First-principles data

a search for surface states (r2SCAN) run on β-Si3N4 finished: calculated surface bandgap E_g = 2.36 eV